[r²SCAN] BiErO3 in R3c, rhombohedral, (10-10) slab: specific surface energy = 1.00 J/m^2
[r²SCAN] CaMgZn in Amm2, (011) surface: specific surface energy = 0.71 J/m^2
[r²SCAN] ordered Sr0.5Ca0.5O in R-3m, rhombohedral, (10-14) slab: specific surface energy = 0.67 J/m^2
[r2SCAN+rVV10] CaHo2Se2Te2 in P2/m, monoclinic, (10-1) slab: specific surface energy = 0.61 J/m^2
[r2SCAN+rVV10] ScTaN2 in P63/mmc, (0001) surface: specific surface energy = 3.50 J/m^2
[r²SCAN] Cu2Sc2Si3 in Cmcm, orthorhombic, (021) slab: specific surface energy = 1.56 J/m^2
[r²SCAN] Au3La3Sb4 in I-43d, cubic, (110) slab (remark: may be polar): specific surface energy = 0.96 J/m^2
[r2SCAN+U+rVV10] Fe11O12 in P-1, triclinic, (010) slab: specific surface energy = 1.04 J/m^2
[r²SCAN] Ge2O7Sc2 in Fd-3m, cubic, (111) slab (remark: may be polar): specific surface energy = 1.71 J/m^2
[r2SCAN+rVV10] CaSb2Te4 in R-3m, rhombohedral, (0001) slab: specific surface energy = 0.15 J/m^2
[r²SCAN] Rb2MoO4 in C2/m, (11-1) surface: specific surface energy = 0.25 J/m^2
[r²SCAN] BaCa2MgO8Si2 in P-3, trigonal, (0001) slab: specific surface energy = 1.07 J/m^2
[r²SCAN] hexagonal diamond Si in P6_3/mmc, hexagonal, (10-13) slab: specific surface energy = 1.58 J/m^2 [experiment: Si (Fd-3m): surface energy = 1.24 J/m²]
[r²SCAN] B2Fe6Si in Immm, orthorhombic, (101) slab: specific surface energy = 2.43 J/m^2
[r²SCAN] Hf3S in Cmcm, orthorhombic, (021) slab: specific surface energy = 1.78 J/m^2
[r²SCAN] Sr3Mg2O5 in Immm, (110) surface: specific surface energy = 0.80 J/m^2
[r2SCAN+rVV10] BeGeAsP in Cc, (100) surface (remark: may be polar): specific surface energy = 1.36 J/m^2
[r²SCAN] Fe2Si3Tc3 in P6_3/mcm, hexagonal, (0001) slab: specific surface energy = 2.29 J/m^2
[r²SCAN] tetragonal BiOBr in P4/nmm, (001) surface: specific surface energy = 0.04 J/m^2
[r²SCAN] Ag3Ga2InSe6 in I-4, tetragonal, (110) slab: specific surface energy = 0.35 J/m^2
[r²SCAN] HoInO3 in P63cm, (10-10) surface: specific surface energy = 1.25 J/m^2
[r²SCAN] MoO6Sc2 in P321, trigonal, (10-10) slab: specific surface energy = 1.07 J/m^2
[r²SCAN] Co2VGe in Fm-3m, (211) surface: specific surface energy = 2.21 J/m^2
[r²SCAN] Li2BaSnS4 in I-42m, (100) surface: specific surface energy = 0.47 J/m^2
[r²SCAN] Hf2IrMn3 in R-3m, rhombohedral, (21-31) slab: specific surface energy = 2.32 J/m^2
[r²SCAN] GeHfV in I4/mmm, tetragonal, (114) slab: specific surface energy = 2.18 J/m^2
[r²SCAN] Ge3NiPr in Cmmm, orthorhombic, (100) slab, no spin: specific surface energy = 1.22 J/m^2
[PBEsol] BHf3N2 in Cmcm, orthorhombic, (010) slab: specific surface energy = 1.50 J/m^2
[r²SCAN] V6GeSi in Pm-3, (210) surface: specific surface energy = 2.42 J/m^2
[r²SCAN] GaNaO4Si in Pna2_1, orthorhombic, (100) slab: specific surface energy = 1.27 J/m^2
[r²SCAN] B2Ir5Sc2Zn in P4/mbm, tetragonal, (110) slab: specific surface energy = 2.22 J/m^2
[r²SCAN] Fe3SiZr2 in P6_3/mmc, hexagonal, (10-13) slab: specific surface energy = 2.37 J/m^2